Formula  Case  Method  Remark  Desorption energy of the volatile etch product [eV]
α-AlF3(01-12), six-coordinated site  reaction Al(C2H5)3* → Al vacancy + Al(C2H5)3(g) at a top Al atom (originally bonded to 6 F), simulation cell with a 1.92 nm² cross-section parallel to the surface  rev-vdW-DF2//r²SCAN+rVV10  not checked against measurements; a state may be metastable  2.50